Task: estimate the LAK on r2SCAN geometries result for an O atom (neighbours Ga at 1.83 Å (which has 4 O), Ga at 1.96 Å (4 O), Ga at 2.00 Å (5 O); 2.84 Å from the defect) at an O vacancy (charge +1; the missing O was bonded to 1 In and 2 Ga; nearest metals Ga at 1.9 Å, In at 2.6 Å, Ga at 2.8 Å, In at 3.2 Å and Ga at 3.5 Å) in amorphous InGaZnO_x (In/Ga/Zn molar ratio 2/3/1) (remark: a learned potential made the glass; it may ionize in a larger cell; this form is never the stable one in HSE06).
Answer: net s spin on the atom (in its PAW sphere) 0.009 electrons and net p spin on the atom (in its PAW sphere) 0.041 electrons

Q: What does r2SCAN with HSE06 band edges give for the In<sub>C</sub> defect in 4H-SiC (on the 2b site with 4 Si neighbours at a mean 1.88 Å) (remark: this method missed its lab check)?
A: The lowest stable charge is -1 e.